Computed values

Crystal	Space group	Method	γ_surf [J m⁻²]
MgBe2P2O8 (10-2) surface	C2/c, no. 15	r2SCAN	0.6
GaInTe3 (201) surface	Cc, no. 9	r2SCAN+rVV10	0.4